Computed values

r2SCAN run on FeCo7 (R-3m) finished: magnetic moment = 2.03 μB per atom
r2SCAN+rVV10 run on C10H16O10Zn (P-1) finished: ratio of bulk modulus to shear modulus = 2.29, longitudinal sound velocity v_L = 4.48 km s⁻¹, v_t = 2.35 km s⁻¹, average sound speed v_avg = 2.63 km s⁻¹, T_D = 385 K, κ_L,min = 1.2 W m-1 K-1